Simulation summary

BaRh6Ge4 [P-6m2], neutral Ge-site vacancy (10-fold site), supercell size: 33 atoms, reference: pure elements by MACE-MPA-0 (machine-learned potential) → E_form 2.73 eV
Rb4MnBr6 [R-3c], neutral O interstitial, supercell size: 44 atoms, reference: pure elements by r²SCAN → E_form 0.62 eV
Cs2AuAs [Cmcm], neutral Au-site vacancy, supercell size: 32 atoms, reference: pure elements by HSE (remark: doubtful: it includes the strain energy of another functional's geometry) → E_form 1.86 eV
Y3PtGa3 [P-1], neutral H interstitial, supercell size: 28 atoms, reference: pure elements by GGA-PBEsol → E_form -0.82 eV
Ti3W [Cmcm], neutral W-site vacancy, supercell of 32 atoms, under tungsten-rich conditions by HSE (remark: doubtful: it includes the strain energy of another functional's geometry) → E_form 0.94 eV
In2Ga4PAs5 [P3m1], neutral Ga-site vacancy (site 4 of 4), supercell size: 36 atoms, reference: pure elements by SevenNet-0 (machine-learned potential) → E_form 1.91 eV
HfCrPt6 [P4/mmm], neutral Pt-site vacancy (next to 2 Cr, 2 Hf and 8 Pt), supercell size: 32 atoms, reference: pure elements by r²SCAN → E_form 1.92 eV
PtAu4Ag [Cmmm], neutral Pt vacancy, 36-atom cell, from the pure elements by r²SCAN → E_form 0.51 eV
YRhPtSi2 [I-4m2], neutral O interstitial, supercell size: 25 atoms, reference: pure elements by GGA-PBEsol → E_form -1.97 eV
PdNiCu [I4mm], neutral Cu on the Ni site, supercell size: 27 atoms, reference: pure elements by HSE (remark: doubtful: it includes the strain energy of another functional's geometry) → E_form -1.64 eV
NbW2 [P-3m1], neutral W on the Nb site, supercell of 36 atoms, under niobium-rich conditions by SevenNet-l3i5 (machine-learned potential) → E_form 0.42 eV
Pb8Se3Te5 [Pmm2], neutral Te-site vacancy (site 3 of 3), supercell size: 32 atoms, reference: pure elements by HSE → E_form 2.34 eV
TiCoNiZn [F-43m], neutral Zn-site vacancy, supercell size: 32 atoms, reference: pure elements by LDA (remark: doubtful: it includes the strain energy of another functional's geometry) → E_form 2.92 eV
SrCoRuGe2 [I-4m2], neutral Co vacancy, 25-atom cell, from the pure elements by MACE-MPA-0 (machine-learned potential) → E_form 1.05 eV
Pt3NiCuAl3 [R3], neutral Pt on the Ni site, supercell size: 32 atoms, reference: pure elements by r²SCAN → E_form -0.92 eV
MgInAlO4 [Cm], neutral Al vacancy (4-fold site), 28-atom cell, from the pure elements by SevenNet-l3i5 (machine-learned potential) → E_form 10.03 eV